Q: What does r2SCAN give for Y3NbO7 (Cmcm, orthorhombic)?
A: The density is 5.457 g/cm³, the mean distance to the nearest neighbour is 2.086 Å, the lattice constant a is 10.54 Å, the lattice constant b is 7.296 Å, the lattice constant c is 7.463 Å and the mean distance from the Y site to its first shell of neighbours is 2.341 Å.